Calculated properties

Pt2Hf (I4/mmm, No. 139), (101) surface plane, 12.7 Å film; hybrid DFT (HSE06); average DOS within approximately ±0.2 eV of the Fermi level 0.327 states/eV per atom
Re2STe3 (P-1, No. 2), selenium on the sulfur site, 1 in 6; TPSSh; computed maximum bandgap in the neighbourhood of the Fermi energy 0.833 eV; computed energy separation between the highest filled and lowest empty states 0.833 eV
tetragonal molybdenum digermanide, erbium on the molybdenum site, 1 in 9; DFT (PBEsol) (remark: doubtful); average DOS within approximately ±0.4 eV of the Fermi level 0.479 states/eV per atom
ZrSc4 (C2/m, No. 12); DFT (r2SCAN); a-axis lattice constant 10.30 Å; lattice parameter b 4.592 Å; length of lattice vector c 7.286 Å
Cu2Ag (I4/mmm, No. 139), (110) surface plane, 3.8 Å film; mBEEF; workfunction 4.57 eV
Sc2LuMg3N3O3 (C2/m, No. 12); DFT-LDA; formation energy per atom -2.59 eV/atom
Ag3PSe4 (Pmn21, No. 31), (100) surface plane, 15.7 Å film; DFT (r2SCAN); γ_surf 0.27 J/m^2
IrNi2V3 (C2/m, No. 12); DFT (r2SCAN); average volume per atom 12.3 Å^3/atom
Cu3GeO4 (Pmn21, No. 31), (110) surface plane, 8.3 Å film; HSE12 (remark: doubtful); electron affinity χ 5.05 eV
VTa4Ge3 (C2/c, No. 15), neutral antisite germanium on the tantalum sublattice, 32-atom cell, from the pure elements; DFT (PBEsol); energy of formation 1.74 eV
C15 Ir2Sc, neutral antisite iridium on the scandium sublattice, 24-atom cell; DFT-LDA; average DOS within approximately ±0.4 eV of the Fermi level 0.920 states/eV per atom
Sn4Au2Pd (C2/m, No. 12), (110) surface plane, 11.7 Å film; vdW-DF3-opt1; average DOS within approximately ±0.2 eV of the Fermi level 0.433 states/eV per atom